First-principles data

| Crystal | Method | Remark | Result |
|---|---|---|---|
| single boron atom on the (110) face of rhodium | RPBE | the same calculation in r2SCAN+rVV10 missed its lab check on barriers | lowest-barrier direction's hop activation energy 0.460 eV; adatom migration barrier for hopping in the second most favourable direction 1.239 eV |
| a single Ti adatom on Au(100) | DFT-PBEsol | the same calculation in r2SCAN+rVV10 missed its lab check on barriers; the adatom is metastable, as it's lower once it enters or rearranges the surface; functionals disagree on its spin | lowest-barrier direction's hop activation energy 1.237 eV; adatom–substrate atom exchange barrier 0.114 eV |
| single Al adatom on Si(100)-(2×1), with one OH and one H on each dimer, and every OH on the same side of the row | DFT-PBEsol | the same calculation in r2SCAN+rVV10 missed its lab check on barriers; the adatom is only metastable, as it can react with the surface; the search for paths was incomplete | lowest-barrier direction's hop activation energy 0.412 eV; adatom migration barrier for hopping in the second most favourable direction 0.826 eV |
| Ti/ML-MoS2 (single adatom) at 1.5% biaxial tension | rev-vdW-DF2 | the same calculation in r2SCAN+rVV10 missed its lab check on barriers; the adatom is metastable, as it's lower once it enters or rearranges the surface; it may sink or react before it hops; assumes that the spin changes freely along the path; functionals disagree on its spin | lowest-barrier direction's hop activation energy 0.683 eV |
| single Cu adatom on the Al(111) surface whose outermost layer is one-quarter Si | DFT-PBEsol | not checked against measurements; the adatom is metastable, as it's lower once it enters or rearranges the surface; it's partly embedded in the top layer; the added element's arrangement is assumed | lowest-barrier direction's hop activation energy 0.458 eV; adatom–substrate atom exchange barrier 0.116 eV |
| isolated Ni adatom on Ti(0001) under 1.5% biaxial compressive strain | r2SCAN+rVV10 | not checked against measurements | lowest-barrier direction's hop activation energy 0.110 eV |
| single Zr adatom on 1L-WS2 | HSE06//r2SCAN+rVV10 | the same calculation in r2SCAN+rVV10 missed its lab check on barriers; the adatom is metastable, as it's lower once it enters or rearranges the surface | lowest-barrier direction's hop activation energy 0.507 eV |
| single chromium atom on the (110) face of tungsten | RPBE | the same calculation in r2SCAN+rVV10 missed its lab check on barriers; functionals disagree on its spin | lowest-barrier direction's hop activation energy 0.430 eV |
| lone Ir adatom on Ir(111) precovered with 0.25 ML of C | r2SCAN+rVV10 | not checked against measurements; the search for paths was incomplete; a lower route may have been missed; the added element's arrangement is assumed | lowest-barrier direction's hop activation energy 1.762 eV |
| single Sn adatom on 1L-WSe2 | HSE06//r2SCAN+rVV10 | the same calculation in r2SCAN+rVV10 missed its lab check on barriers | lowest-barrier direction's hop activation energy 0.325 eV |
| single niobium atom on the (10-10) face of ruthenium | r2SCAN+rVV10 | this method missed its lab check on barriers; the slab's magnetism may be an artefact | lowest-barrier direction's hop activation energy 0.286 eV; adatom migration barrier for hopping in the second most favourable direction 1.292 eV |
| a single Ag adatom on Cu(110) under 3% of biaxial tension | r2SCAN+rVV10 | not checked against measurements | lowest-barrier direction's hop activation energy 0.257 eV; adatom migration barrier for hopping in the second most favourable direction 1.035 eV; adatom–substrate atom exchange barrier 0.495 eV |
| adsorbed Sb monomer on graphene | DFT-PBEsol | the same calculation in r2SCAN+rVV10 missed its lab check on barriers; a barrier under about 0.01 eV isn't resolved | lowest-barrier direction's hop activation energy 0.001 eV |
| Na on 1L 1T-ZrS2 (one adsorbed atom) | rev-vdW-DF2 | the same calculation in r2SCAN+rVV10 missed its lab check on barriers | lowest-barrier direction's hop activation energy 0.129 eV |
| single gold atom on the (100) face of nickel | r2SCAN+rVV10 | this method missed its lab check on barriers | lowest-barrier direction's hop activation energy 0.620 eV |
| single tin atom on the (0001) face of zinc | RPBE | the same calculation in r2SCAN+rVV10 missed its lab check on barriers | lowest-barrier direction's hop activation energy 0.045 eV |
| single W adatom on the Mo(110) surface whose outermost layer is one-quarter Ru | RPBE | not checked against measurements; the added element's arrangement is assumed | lowest-barrier direction's hop activation energy 1.082 eV; adatom–substrate atom exchange barrier 1.684 eV |
| single cobalt atom on the (100) face of silver | DFT-PBEsol | the same calculation in r2SCAN+rVV10 missed its lab check on barriers | lowest-barrier direction's hop activation energy 0.829 eV; adatom–substrate atom exchange barrier 0.488 eV |
| single vanadium atom on the (111) face of platinum | RPBE | the same calculation in r2SCAN+rVV10 missed its lab check on barriers; functionals disagree on its spin | lowest-barrier direction's hop activation energy 0.377 eV; adatom–substrate atom exchange barrier 0.972 eV |
| single Ge adatom on clean tetragonal W2N(001) (β-Mo2N structure) | rev-vdW-DF2 | the same calculation in r2SCAN+rVV10 missed its lab check on barriers; the surface is metastable, as it has a lower form | lowest-barrier direction's hop activation energy 1.398 eV |
| single tin atom on the (0001) face of rhenium | RPBE | the same calculation in r2SCAN+rVV10 missed its lab check on barriers | lowest-barrier direction's hop activation energy 0.115 eV |
| isolated hafnium adatom on TiN(111) with NH groups filling all nitrogen sites of the next growth layer | RPBE | the same calculation in r2SCAN+rVV10 missed its lab check on barriers; the adatom is metastable, as it's lower once it enters or rearranges the surface; it has partly or wholly broken a bond of the surface; an idealized termination | lowest-barrier direction's hop activation energy 1.438 eV |
| a single H adatom on bare monoclinic ZrO2(-111) | HSE06//r2SCAN+rVV10 | the same calculation in r2SCAN+rVV10 missed its lab check on barriers; it may desorb before it hops | lowest-barrier direction's hop activation energy 1.786 eV |
| single silver atom on the (100) face of iron | r2SCAN+rVV10 | this method missed its lab check on barriers | lowest-barrier direction's hop activation energy 0.471 eV; adatom–substrate atom exchange barrier 1.046 eV |